First-principles data

1. GeSb2SeTe3 [Pm]: r²SCAN+rVV10 E_form -0.13 eV atom⁻¹
2. Pd12AlCd3 [Im-3m]: r2SCAN E_form -0.35 eV atom⁻¹